Simulation summary

At the DFT-r2SCAN level, Sc$_3$PtC$_4$ (scandium platinum carbide) (Immm, No. 71) shows a mean Bader charge (Sc) of 1.69 e, a mean Bader charge (Pt) of -0.36 e and a mean Bader charge (C) of -1.18 e.